DFT results

(RPA+rSE)@PBEsol//r²SCAN+rVV10 predicts that the reaction 1/2 Br2(g) → Br(surface) on InP (110) surface, bare before adsorption, with 12.2 × 10¹⁴ Br atoms/cm² adsorbed (surface unit cell of 1.47 nm²) (remark: r2SCAN+rVV10 missed its lab check on metals; a rebuilt layer, which a real surface needn't reach) has a mean energy of reaction for building up this coverage from zero of -1.38 eV.
r²SCAN+rVV10 gives the reaction Br(g) → Br(surface) on Br adsorbed on clean Rh(111), coverage 16.1 nm⁻² (surface unit cell of 0.75 nm²) (remark: this method missed its lab check; a rebuilt layer, which a real surface needn't reach; r2SCAN+rVV10's magnetism here may be an artefact) a mean energy of reaction for building up this coverage from zero of -2.42 eV.
r²SCAN+rVV10 predicts that the reaction 1/2 O2(g) → O(surface) on 4H-SiC(000-1), with one H on each top C atom, after adsorbing 24.4 O per nm² (0.98 nm² cell) (remark: this method missed its lab check on metals; a rebuilt layer, which a real surface needn't reach; on the hexagonally stacked one of this polytype's two terraces) has a mean energy of reaction for building up this coverage from zero of -3.14 eV and a mean ΔE$_{rxn}$ from 12.2 nm⁻² up to this coverage of -3.03 eV.
rev-vdW-DF2//r²SCAN+rVV10 gives the reaction H(surface) + HCl(g) → Cl(surface) + H2(g) on Ge(100)-(2×1), with one H on each dimer atom, after replacing 1.6 H per nm² by Cl (1.28 nm² cell) (remark: r2SCAN+rVV10 missed its lab check on metals) a mean energy of reaction for building up this coverage from zero of -0.74 eV and a mean ΔE$_{rxn}$ from 0.8 nm⁻² up to this coverage of -0.77 eV.
r²SCAN+rVV10 predicts that the reaction 1/2 I2(g) → I(surface) on ZrN (100) surface, bare before adsorption, with 4.8 × 10¹⁴ I atoms/cm² adsorbed (surface unit cell of 0.84 nm²) (remark: not checked against measurements) has a mean energy of reaction for building up this coverage from zero of -2.51 eV and a mean ΔE$_{rxn}$ from 2.4 nm⁻² up to this coverage of -2.31 eV.
HSE06//r²SCAN+rVV10 predicts that the reaction O(surface) + 2 HCl(g) → 2 Cl(surface) + H2O(g) on SiO$_2$(0001) (α-quartz, initially bare, Si-O-Si terminated) after O → 2 Cl substitution at 7.0 sites/nm² (surface unit cell of 1.44 nm²) (remark: not checked against measurements; a rebuilt layer, which a real surface needn't reach) has a mean energy of reaction for building up this coverage from zero of 0.15 eV and a mean ΔE$_{rxn}$ from 4.9 nm⁻² up to this coverage of 0.78 eV.
rev-vdW-DF2//r²SCAN+rVV10 gives the reaction OH(surface) + HBr(g) → Br(surface) + H2O(g) on hydroxylated α-Al$_2$O$_3$(0001) (15.3 nm⁻² bridging OH) with 10.2 nm⁻² of the OH exchanged for Br (surface unit cell of 1.37 nm²) (remark: not checked against measurements; a rebuilt layer, which a real surface needn't reach) a mean energy of reaction for building up this coverage from zero of 0.39 eV and a mean ΔE$_{rxn}$ from 5.1 nm⁻² up to this coverage of 0.44 eV.
rev-vdW-DF2//r²SCAN+rVV10 predicts that the reaction HBr(g) → HBr(surface, split or whole) on HBr-adsorbed Cu$_2$O(111) (surface density 7.3 HBr nm⁻², no preadsorbed species) (surface unit cell of 1.24 nm²) (remark: not checked against measurements; a rebuilt layer, which a real surface needn't reach) has a mean energy of reaction for building up this coverage from zero of -1.55 eV and a mean ΔE$_{rxn}$ from 4.8 nm⁻² up to this coverage of -1.01 eV.
r²SCAN+rVV10 predicts that the reaction H(surface) + HCl(g) → Cl(surface) + H2(g) on diamond(111), with one H on each top C atom, after replacing 13.7 H per nm² by Cl (0.88 nm² cell) (remark: this method missed its lab check on metals; this coverage is unstable against its neighbours, or a lower structure was missed) has a mean energy of reaction for building up this coverage from zero of 2.11 eV and a mean ΔE$_{rxn}$ from 9.1 nm⁻² up to this coverage of 3.79 eV.
rev-vdW-DF2//r²SCAN+rVV10 gives the reaction O(surface) + F2(g) → 2 F(surface) + 1/2 O2(g) on fluorinated anatase TiO$_2$ (001) surface bearing 4.7 terminal F/nm², after 1.6 O/nm² were each substituted by 2 F (surface unit cell of 1.28 nm²) (remark: not checked against measurements; a rebuilt layer, which a real surface needn't reach) a mean energy of reaction for building up this coverage from zero of -4.26 eV.
rev-vdW-DF2//r²SCAN+rVV10 gives the reaction 1/2 O2(g) → O(surface) on O adsorbed on clean Nb(110), coverage 26.1 nm⁻² (surface unit cell of 0.92 nm²) (remark: r2SCAN+rVV10 missed its lab check; a rebuilt layer, which a real surface needn't reach) a mean energy of reaction for building up this coverage from zero of -4.43 eV and a mean ΔE$_{rxn}$ from 19.5 nm⁻² up to this coverage of -3.96 eV.
HSE06//r²SCAN+rVV10 gives the reaction HBr(g) → HBr(surface, split or whole) on clean (110) surface of rutile-phase SnO$_2$ following HBr adsorption to a coverage of 7.0 molecules/nm² (surface unit cell of 1.29 nm²) (remark: not checked against measurements; a rebuilt layer, which a real surface needn't reach; sensitive to the slab's thickness) a mean energy of reaction for building up this coverage from zero of -1.29 eV and a mean ΔE$_{rxn}$ from 4.7 nm⁻² up to this coverage of -0.32 eV.
RPBE//r²SCAN+rVV10 gives the reaction 1/2 Br2(g) → Br(surface) on initially bare Si(111), with adatoms and rest atoms (2×2), after adsorbing 10.4 Br per nm² (1.53 nm² cell) (remark: r2SCAN+rVV10 missed its lab check on metals; a rebuilt layer, which a real surface needn't reach) a mean energy of reaction for building up this coverage from zero of -1.48 eV and a mean ΔE$_{rxn}$ from 7.8 nm⁻² up to this coverage of -0.64 eV.
rev-vdW-DF2//r²SCAN+rVV10 predicts that the reaction 1/2 F2(g) → F(surface) on GaAs (110) surface, bare before adsorption, with 22.2 × 10¹⁴ F atoms/cm² adsorbed (surface unit cell of 1.35 nm²) (remark: r2SCAN+rVV10 missed its lab check on metals; a rebuilt layer, which a real surface needn't reach) has a mean energy of reaction for building up this coverage from zero of -3.20 eV and a mean ΔE$_{rxn}$ from 17.7 nm⁻² up to this coverage of -3.15 eV.
RPBE//r²SCAN+rVV10 predicts that the reaction O(surface) + Cl2(g) → 2 Cl(surface) + 1/2 O2(g) on Cl-substituted m-WO$_3$(001), initially bare, with 1.8 O per nm² removed and 2 Cl added for each (surface unit cell of 1.08 nm²) (remark: not checked against measurements) has a mean energy of reaction for building up this coverage from zero of 0.93 eV.
(RPA+rSE)@PBEsol//r²SCAN+rVV10 gives the reaction HF(g) → HF(surface, split or whole) on GaN(0001) with every outermost Ga singly capped (NH$_2$:NH$_3$ = 3:1), after adsorptive uptake of 3.8 HF nm⁻² (surface unit cell of 1.05 nm²) (remark: not checked against measurements; the polar slab has an unscreened field) a mean energy of reaction for building up this coverage from zero of -1.46 eV.
RPBE//r²SCAN+rVV10 predicts that the reaction HF(g) → F(surface) + 1/2 H2(g) on F adsorbed on clean Ir(100), coverage 13.6 nm⁻² (surface unit cell of 1.18 nm²) (remark: r2SCAN+rVV10 missed its lab check) has a mean energy of reaction for building up this coverage from zero of 0.52 eV.
r²SCAN+rVV10 predicts that the reaction OH(surface) + 1/2 F2(g) → F(surface) + 1/2 O2(g) + 1/2 H2(g) on reconstructed hydroxylated tetragonal SrTiO$_3$(001), SrO-terminated, with OH bridging two Sr and lattice OH, after replacing 5.0 OH per nm² by F (surface unit cell of 1.21 nm²) (remark: not checked against measurements) has a mean energy of reaction for building up this coverage from zero of -1.00 eV.
HSE06//r²SCAN+rVV10 predicts that the reaction H(g) → H(surface) on (100) surface of Si$_{0.5}$Ge$_{0.5}$, reconstructed p(2×2) with buckled dimers and initially bare, after adsorbing 8.2 H per square nanometre (surface unit cell of 1.23 nm²) (remark: r2SCAN+rVV10 missed its lab check on metals; a rebuilt layer, which a real surface needn't reach; one random arrangement of the alloy) has a mean energy of reaction for building up this coverage from zero of -2.95 eV.
r²SCAN+rVV10 predicts that the reaction Br(g) → Br(surface) on C54-type TiSi$_2$(001), clean and reconstructed, after Br adsorption at 7.7 nm⁻² (surface unit cell of 1.57 nm²) (remark: not checked against measurements; a rebuilt layer, which a real surface needn't reach) has a mean energy of reaction for building up this coverage from zero of -3.28 eV.
RPBE//r²SCAN+rVV10 predicts that the reaction NH3(g) → N(surface) + 3/2 H2(g) on N adsorbed on clean Ag(111), coverage 4.6 nm⁻² (surface unit cell of 0.86 nm²) (remark: r2SCAN+rVV10 missed its lab check; a rebuilt layer, which a real surface needn't reach) has a mean energy of reaction for building up this coverage from zero of 3.95 eV.
rev-vdW-DF2//r²SCAN+rVV10 predicts that the reaction H2S(g) → S(surface) + H2(g) on S adsorbed on clean Au(100), coverage 0.7 nm⁻² (surface unit cell of 1.34 nm²) (remark: r2SCAN+rVV10 missed its lab check) has a mean energy of reaction for building up this coverage from zero of -0.54 eV.
HSE06//r²SCAN+rVV10 gives the reaction NH2(surface) + 1/2 Cl2(g) → Cl(surface) + 1/2 N2(g) + H2(g) on β-Si$_3$N$_4$(10$\bar{1}$0) with 4.5 NH$_2$ and 4.5 NH per nm², after Cl-for-NH$_2$ exchange at 1.5 per nm² (surface unit cell of 1.32 nm²) (remark: not checked against measurements) a mean energy of reaction for building up this coverage from zero of -0.17 eV.
rev-vdW-DF2//r²SCAN+rVV10 gives the reaction 1/2 I2(g) → I(surface) on (111) surface of CoSi$_2$, terminated by a Si-Co-Si trilayer and initially bare, after adsorbing 0.9 I per square nanometre (surface unit cell of 1.10 nm²) (remark: not checked against measurements) a mean energy of reaction for building up this coverage from zero of -1.45 eV.